DFT results

At the r2SCAN with HSE06 band edges level, a vacant barium site in NbGaBa₂O₆ [#225] shows a unpaired electrons (charge +2) of 0.00, a unpaired electrons (charge -1) of 1 and a unpaired electrons (charge -2) of 0.00.